First-principles data

crystal	space group	system	functional	theoretical smallest direct gap [eV]
Mg2CdZn2Te5	I-4m2	-	r2SCAN+rVV10	1.847
KHS	P21/m	+1.2% equibiaxial strain in (001)	PBEsol+D3	3.225
CdRb2Cs2P2	R-3m	lattice parameters set to Cs2K2CdP2 values	DFT-PBEsol	1.054
CuPN2	I-42d	ε_[001] = +1.6%, uniaxial	DFT-HSE06	3.803